{"compound": "hydrolytic cleavage of Si-O in Si(OH)3-OH facilitated by H2SO4, in water", "system": "3 extra explicit H2O, [preassociated etchant] = 1 M, associative mechanism", "method": "ωB97M-V/C-PCM//B3LYP-D4", "remark": "this method missed its lab check", "Gibbs energy barrier at 25 °C (largest rise from the reactants or any minimum reached first) [kJ/mol]": 56.2, "log10 of the Eyring rate per bond in s⁻¹ (25 °C, 1 mol/L of preassociated etchant)": 3.0}